Crystal  Theory  Remark  0 K thermochemical threshold energy [eV]
the gas-phase ion-pair formation e⁻ + Ru(MeCp)H → Ru(MeCp)⁺ + H⁻ + e⁻  B2GP-PLYP-D3(BJ)//ωB97X-D3(BJ)  not checked against measurements  8.12